Calculated properties

When the reaction Si-H + HBr → Si-Br + H2 of one molecule with one Si-H bond in Si-rich a-SiN:H with 13 at.% H (Si52N56H16 model) (for the bond that gave the lowest TS in the search) is calculated with r2SCAN on r2SCAN+rVV10 geometries (remark: barely checked against measurements; the glass is a bond-switching model; probably about 0.2 eV too low, to judge by coupled cluster on molecules; the molecule may have easier ways to react), the energy barrier relative to the most stable pre-reaction complex at the bond is 0.32 eV.

We ran r2SCAN+rVV10//rev-vdW-DF2 on the reaction Cu(hfac)2(g) + Si2H6(g) → Cu(s) + 2 SiH3OC(CF3)(CHC(CF3)(O))(g) (hfac: hexafluoroacetylacetonate) (remark: this method missed its lab check, putting depositions too far uphill) and found that its electronic reaction energy ΔE_r is -1.43 eV, its reaction free energy at 200 °C with each gas at 1 bar is -1.55 eV, its reaction free energy at 300 °C with each gas at 1 bar is -1.58 eV and its reaction free energy at 400 °C with each gas at 1 bar is -1.62 eV.

When the elementary step HCOOH* → CHOH* + O* on the Ru(10-15) surface precovered by 2.4 Me-amd nm⁻² (1.69 nm² cell, Me-amd: N,N'-dimethylacetamidinate) is calculated with harmonic transition-state theory on optB88-vdW//rev-vdW-DF2 (remark: the same calculation in rev-vdW-DF2 missed its lab check on clean surfaces' barriers), the decadic logarithm of the forward rate coefficient in s⁻¹ at 200 °C is 5.5, the decadic logarithm of the forward rate coefficient in s⁻¹ at 300 °C is 6.7, the decadic logarithm of the forward rate coefficient in s⁻¹ at 400 °C is 7.5 and the log₁₀(k_−1/s⁻¹), reverse step, per site with θ = 1 for each reacting adsorbate, T = 300 °C is 1.4.

We ran ωB97M-V/SMD//B3LYP-D4 with 12 explicit outer waters plus a DLPNO-CCSD(T) correction found without them on the conversion of [As(C2O4)(OH)4]⁻ into [AsO2(C2O4)(OH)]²⁻ + H2O + H⁺ in aqueous solution (ligand, in any protonation state: oxalate) (remark: the same calculation in ωB97M-V/SMD missed its lab check; the method's mean absolute error on like measurements is 1.9 log units) and found that its pK_a at 25 °C is 1.9.

When a surface Hf atom (bonded to 4 F and 4 O; 2.2 Å below the adsorbate-free surface's top heavy atom) beside intact adsorbed MeSH on fluorinated monoclinic HfO2(-111) surface (18.3 F/nm²) (adsorbed at an areal density of 0.76/nm²) is calculated with HSE06 ΔSCF on r2SCAN+rVV10 geometries (remark: its lab check passed, but had no case like this; the surface is metastable, as it has a lower form; its calibration, in a metal, may not carry over; a bond of the surface opens; less sure for a transition metal in a compound), the Hf 4f7/2 binding energy (referenced to the vacuum level of the adsorbate-free surface, calibrated to one measured line) is 24.90 eV.

We ran PBEsol on Zn migration by the interstitial mechanism in CaF2 (Fm-3m) (path: the lowest for long-range travel, charge +2) (remark: a rival form or path lies close; not checked against measurements) and found that its activation volume for migration (positive when the barrier increases with pressure) is 12.0 Å3, its strain derivative of the migration barrier for biaxial strain in the (001) plane (tensile positive), minimum over orientations is -113 meV/%, its dE_m/dε for in-plane biaxial strain, (001) plane (ε > 0 in tension, max. over orientations) is -83 meV/%, its smallest signed change in migration barrier per unit tensile strain over all orientations, uniaxial stress along [110] is -48 meV/% and its max. dE_m/dε over orientations (uniaxial stress ∥ [110], tensile ε > 0) is 5 meV/%.

When the gas-phase abstraction Pt(CH3)2(cod) + NH2 → Pt(CH2)(CH3)(cod) + NH3 (cod: 1,5-cyclooctadiene) is calculated with transition-state theory with Eckart tunneling on ωB97M-V//ωB97X-D3(BJ) (remark: not checked against measurements), the base-10 logarithm of the limiting high-pressure rate constant k_∞ in cm³ molecule⁻¹ s⁻¹ at 100 °C is -15.7, the base-10 logarithm of the limiting high-pressure rate constant k_∞ in cm³ molecule⁻¹ s⁻¹ at 200 °C is -15.3, the base-10 logarithm of the limiting high-pressure rate constant k_∞ in cm³ molecule⁻¹ s⁻¹ at 300 °C is -14.9 and the base-10 logarithm of the limiting high-pressure rate constant k_∞ in cm³ molecule⁻¹ s⁻¹ at 400 °C is -14.7.

When gaseous Y(NHMe)3 (name: tris(methylamido)yttrium) is calculated with ωB97M-V//ωB97X-D3(BJ), the N 2p character of the vertically ionized orbital is 83 %, the H 1s character of the vertically ionized orbital is 11 % and the RMS radius of the vertically ionized orbital is 2.0 Å.

We ran HSE06 ΔSCF on r2SCAN+rVV10 geometries on a C atom (in C6H16NSi; bonded to 3 H and C; C-C 1.53 Å) of reacted SiH3(NiPr2) (split into C6H16NSi (on Al and N) and H (on Al)) on clean AlN(10-10) slab (adsorbed at an areal density of 1.08/nm²) (remark: not checked against measurements; other products may be lower) and found that its ΔE_B(C 1s) relative to C coordinated by 3 H and one C in SiH3(NiPr2) gas is -0.32 eV.

When one CH4 molecule in amorphous phase of GeS2 (site of lowest insertion energy in one supercell, nearest atom of the unperturbed glass 2.98 Å from its center, tightest contact H–S 2.77 Å, thermal motion neglected) is calculated with r2SCAN+rVV10 (remark: a learned potential made the glass), the harmonic wavenumber ν̃ of the 7th highest guest mode in a rigid glass matrix is 1320 cm⁻¹, the harmonic wavenumber ν̃ of the 8th highest guest mode in a rigid glass matrix is 1310 cm⁻¹, the harmonic wavenumber ν̃ of the 9th highest guest mode in a rigid glass matrix is 1290 cm⁻¹, the harmonic wavenumber ν̃ of the 10th highest guest mode in a rigid glass matrix is 280 cm⁻¹, the harmonic wavenumber ν̃ of the 11th highest guest mode in a rigid glass matrix is 200 cm⁻¹ and the harmonic wavenumber ν̃ of the 12th highest guest mode in a rigid glass matrix is 180 cm⁻¹.

When a Zn atom (bonded to 5 O; 2.93 Å from the defect) at an O vacancy (charge 0; the missing O was bonded to 1 In, 1 Ga and 2 Zn; nearest metals Ga at 1.6 Å, In at 1.6 Å, Zn at 2.7 Å, Zn at 2.9 Å and Ga at 3.1 Å) in amorphous In-Ga-Zn oxide (In:Ga:Zn = 1:1:2) is calculated with r2SCAN (remark: not checked against measurements; a learned potential made the glass; with the core hole its sign may differ), the initial-state chemical shift of the Zn 1s binding energy from its mean in the defect-free film is -0.01 eV and the Zn 1s BE shift (initial state only, same atom, defective minus pristine) is -0.15 eV.

We ran r2SCAN on silicon dioxide (P4_12_12) (low cristobalite, (010)[100] shear, all other stress components relaxed) and found that its deformation energy (42% strain in shear) is 209.7 meV/atom, its deformation energy (45.5% strain in shear) is 248.2 meV/atom, its deformation energy (49% strain in shear) is 291.3 meV/atom and its deformation energy (52.5% strain in shear) is 338.6 meV/atom.

When tantalum interstitial in amorphous TiN (initially placed in the largest voids and relaxed, averaged over sites) is calculated with r2SCAN (remark: this method missed its lab check; a learned potential made the glass; a lower path may be missing; an estimate, as the glass settled further at some sites; single hops understate the barrier to diffusion), the dissolution energy at the saddle point of the lowest-barrier hop, relative to bulk Ta is 2.20 eV.

When the reaction W(C2H5)F* → WF* + C2H5* on W(110) is calculated with harmonic transition-state theory on RPBE//rev-vdW-DF2, the decadic logarithm of the forward rate coefficient in s⁻¹ at 200 °C is 4.5, the decadic logarithm of the forward rate coefficient in s⁻¹ at 300 °C is 6.0, the decadic logarithm of the forward rate coefficient in s⁻¹ at 400 °C is 7.0 and the log₁₀(k_−1/s⁻¹), reverse step, per site with θ = 1 for each reacting adsorbate, T = 300 °C is 6.5.

When the gas-phase dissociation Te(tBu)Cl → Te(tBu) + Cl is calculated with ωB97M-V//ωB97X-D3(BJ) (remark: not checked against measurements), the bond cleavage energy at 0 K is 2.72 eV.

We ran RPBE on solute W at the coherent Rh(111)/Ru(0001) heterointerface (A = 0.75 nm² per solute, coincidence lattice of 1:1 surface meshes, azimuthal rotation 0°, Ru strained by -0.6% and -0.6%) (remark: the same calculation in r2SCAN missed its lab check; an idealized interface, with no sites tried inside the Ru; the conductor would break within itself first) and found that its Rice-Wang change in work of separation per solute atom, solute on the Rh fracture surface (negative if embrittling) is -0.49 eV.

When Zr-site Li in baddeleyite (zirconium dioxide) (charge -2, spin 1/2, about C1 symmetry, nucleus: Zr with 7 O at 2.05 to 2.25 Å, 2.23 Å from the atom with the most spin) is calculated with PBEsol on HSE06 geometries (remark: this charge is never the stable one; the isotropic part is numerically unsure by about 3 MHz; the isotropic part lacks core polarization), the a_iso(⁹¹Zr) is 8.82 MHz.

When the complex formed by an In vacancy and P-site S in indium(III) phosphide (charge 0, spin 1, about Cs symmetry, nucleus: In with 4 P at 2.54 to 2.57 Å, 2.56 Å from the atom with the most spin, mean of 2 alike) is calculated with PBEsol on HSE06 geometries (remark: the ground state is unsure; the isotropic part lacks core polarization), the A_iso(¹¹⁵In) is -38.8 MHz and the anisotropic ¹¹⁵In hyperfine interaction constant b (A∥ = a + 2b) is -0.96 MHz.

We ran r2SCAN+rVV10 on one Ca atom on suspended single-layer 1H-WS2 with one O substituting for S on the upper side (relaxed adsorption configuration, approached from below) (remark: this method missed its lab check) and found that its height relative to the layer mid-plane (negative below) is -3.63 Å.

We ran HSE06 at r2SCAN's lattice on the complex formed by O at a substitutional site and N at a substitutional site in cubic diamond (carbon) (charge -1, Cs symmetry, atom: the defect's N, with 3 C as neighbours) and found that its Einstein frequency along the stiffest axis (all other atoms fixed) is 1045 cm⁻¹.

We ran r2SCAN+rVV10 on a shorted capacitor of wurtzite Al0.67Sc0.33N (0001) on Mo(110) and under Ru(0001) (8 cation planes thick, ordered alloy with zigzag chains of the rarer cation, bcc Mo and hcp Ru strained to fit the film, abrupt single-domain model, polarized toward the top interface) (remark: not checked against measurements) and found that its zero-field surface-normal polarization of the local structure at mid-thickness (layered hexagonal P6₃/mmc phase taken as P = 0) is 109.8 μC/cm², its D at the film center is 111.3 μC/cm², its relative change in out-of-plane lattice spacing from bulk to film center at the same in-plane lattice is 0.4 % and its bulk ⟨Δz⟩ (mean out-of-plane polar cation–anion offset) is 0.50 Å.

When an O atom (bonded to 3 In and 1 Zn; 3.32 Å from the defect) at an O vacancy (charge 0; the missing O was bonded to 4 In; nearest metals In at 1.9 Å, In at 1.9 Å, In at 2.3 Å, In at 2.4 Å and In at 3.8 Å) in amorphous In-Zn oxide (In:Zn = 5:1) is calculated with HSE06 on r2SCAN geometries (remark: such values missed their lab check; a learned potential made the glass; it may ionize in a larger cell), the oxygen-17 quadrupolar coupling C_Q is -3.30 MHz.

When a gain peak (mostly the antisymmetric deformation of CH3 bonded to Si) in the infrared difference spectrum (after less before, reacting groups only, field normal to the surface, 20 cm-1 line width) of the step SiMe3(NMe2) → SiMe3* + NMe2* on Mo(110)-(2×1)-O with O in threefold hollows at half-monolayer coverage (1.1 nm² surface cell) is calculated with r2SCAN+rVV10 (remark: not checked against measurements; the product may have lower forms), the height-matched single-line IR intensity gained per simulation cell is 5.5 km/mol.

When the band of the symmetric C-H stretch of CH3 bonded to C (2 modes per cell) at the reacting site after the step ZnEt* → Zn* + Et* (earlier: ZnEt2 dissociates at its bond to Et) on pristine Ir(111) (1.0 nm² surface cell) is calculated with PBEsol (remark: such values missed their lab check in r2SCAN+rVV10; the product may have lower forms), the intensity-weighted mean harmonic frequency is 2850 cm⁻¹.